{"compound": "gaseous CF3CH2CHF2", "system": "name: 1,1,1,3,3-pentafluoropropane", "method": "PBE0-D3(BJ)//ωB97X-D3(BJ)", "remark": "the ion is at best metastable", "adiabatic IE [eV]": 11.83}
{"compound": "amorphous indium zinc oxide with an atomic In:Zn ratio of 1:3", "system": "Zn atom (bonded to 5 O; to 4 O without the defect; 2.30 Å from the defect) at interstitial H (charge -1; as a hydroxyl; nearest metals Zn at 2.3 Å, Zn at 2.5 Å, Zn at 2.6 Å, In at 2.7 Å and Zn at 3.0 Å)", "method": "HSE06 on r2SCAN geometries", "remark": "such values missed their lab check; a learned potential made the glass; it may ionize in a larger cell; metals trap two of the electrons, and in HSE06 such forms are almost never as stable as charge +1", "⁶⁷Zn quadrupole coupling constant (C_Q) [MHz]": 18.7}
{"compound": "polar orthorhombic (Pca21) Hf0.5Zr0.5O2 with Y on 3.12% of the cation sites and Ta on 3.12% of the cation sites", "system": "stress-free, one quasi-random Hf15Zr15YTaO64 cell, uniform polarization reversal with the polar and spacer layers swapping roles", "method": "r2SCAN+rVV10", "remark": "another path to the same state is lower", "transition-state cell volume normalised by the number of cation sites [Å³]": 35.86, "theoretical energy gap (at the transition state) [eV]": 4.64}
{"compound": "Mo", "space_group": "Im-3m, No. 229", "system": "Se substituting for Mo at the (112) coherent twin boundary", "method": "r2SCAN", "remark": "not checked against measurements", "segregation energy at the site closest to the fault plane (negative = bound) [eV]": -0.276, "E_seg at the most stable site near the fault, negative for binding [eV]": -0.525}
{"compound": "initially clean diamond(100)-(2×1) with symmetric dimers after adsorption of 4.0 O atoms per nm²", "system": "reaction O(g) → O(surface), cell area 1.01 nm²", "method": "RPBE//r2SCAN+rVV10", "remark": "r2SCAN+rVV10 missed its lab check on metals; a rebuilt layer, which a real surface needn't reach; its electronic state is in doubt; r2SCAN+rVV10's magnetism here may be an artefact", "average reaction energy from zero to this coverage [eV]": -5.45}
{"compound": "O vacancy filled by one H in amorphous In-Ga-Zn oxide, In:Ga:Zn atomic ratio 2:1:2", "system": "Fermi level at the CB minimum, reservoirs ½O2 and ½H2", "method": "r2SCAN", "remark": "a learned potential made the glass; not checked against measurements", "standard deviation of the formation energy over sites, charge state +1 [eV]": 0.32}
{"compound": "cubic ZnSe", "system": "gallium at the zinc position", "method": "DD-RSH-CAM", "remark": "a lower state may be missing; a charge may not be stable; a further charge may be stable; this method missed its lab check", "highest stable charge state [e]": 1, "lowest stable charge state [e]": -1}
{"compound": "dissociative electron capture by gaseous ZrOF2 to give ZrOF⁻ and atomic fluorine", "method": "PBE0-D3(BJ)//ωB97X-D3(BJ)", "remark": "not checked against measurements", "thermodynamic energy threshold E_thr at 0 K [eV]": 5.03}